With rev-vdW-DF2, we obtain for the decomposition (CH3)2NNH2* → N(CH3)2* + NH2* at 1.3 PhEt nm⁻² precoverage on Ru(0001) (1.59 nm² cell, PhEt: ethylbenzene) (remark: this method missed its lab check on clean surfaces' barriers; the clean surface's cell may differ in width) a transition-state destabilisation relative to the clean surface, both energies referenced to the gas (positive = less stable) of 0.40 eV. With optB88-vdW//rev-vdW-DF2, we obtain for the reaction Rh(C2H4)2(acac)* → Rh(C2H4)(acac)* + C2H4* on Rh(211) precovered with 7.9 O per nm² (1.78 nm² cell, acac: acetylacetonate) (remark: the same calculation in rev-vdW-DF2 missed its lab check on clean surfaces' barriers; the surface itself rearranges; DFT didn't follow the whole path; it binds differently on the clean surface) a transition-state destabilisation relative to the clean surface, both energies referenced to the gas (positive = less stable) of 1.72 eV. Calculations on the reaction MoHCp(CO)3* → MoHCp(CO)2* + CO* on Mo(110) precovered with 1.7 (Cp) per nm² (1.75 nm² of surface per periodic cell) with rev-vdW-DF2 (remark: this method missed its lab check on clean surfaces' barriers; an earlier saddle may be higher; the clean surface's value is doubtful) yield a transition-state destabilisation relative to the clean surface, both energies referenced to the gas (positive = less stable) of -0.07 eV.